Computed values

Sb monomer at an A step (square microfacet) on Os(0001) | transition-state theory on RPBE with r²SCAN+rVV10's prefactor (remark: the same calculation in r2SCAN+rVV10 missed its lab check on barriers) | rate per path of hopping on the terrace (25 °C) 4.7e+08 s⁻¹ | rate per path of hopping on the terrace (100 °C) 2.5e+09 s⁻¹ | rate per path of hopping on the terrace (250 °C) 1.7e+10 s⁻¹ | rate per path of hopping on the terrace (400 °C) 4.9e+10 s⁻¹
stepped V(110) surface with a single Fe adatom at a close-packed step | transition-state theory on RPBE with PBEsol's prefactor (remark: the same calculation in r2SCAN+rVV10 missed its lab check on barriers; the adatom is metastable, as it's lower once it enters or rearranges the surface; the program warned about an electronic state; functionals disagree on its spin) | rate per path of hopping on the terrace (25 °C) 4.6e+08 s⁻¹ | rate per path of hopping on the terrace (100 °C) 2.7e+09 s⁻¹ | rate per path of hopping on the terrace (250 °C) 2.1e+10 s⁻¹ | rate per path of hopping on the terrace (400 °C) 6.6e+10 s⁻¹
individual Cu adatom at the Re(0001) B-step with triangular microfacets | transition-state theory on r²SCAN+rVV10 (remark: this method missed its lab check on barriers; only a scale, as the barrier is under 3 kT) | rate per path of hopping on the terrace (400 °C) 1.4e+11 s⁻¹
In monomer at an A step (square microfacet) on Rh(111) | transition-state theory on r²SCAN+rVV10 with PBEsol's prefactor (remark: this method missed its lab check on barriers; the slab's magnetism may be an artefact; only a scale, as the barrier is under 3 kT) | rate per path of hopping on the terrace (100 °C) 1.1e+11 s⁻¹ | rate per path of hopping on the terrace (250 °C) 2.2e+11 s⁻¹ | rate per path of hopping on the terrace (400 °C) 3.2e+11 s⁻¹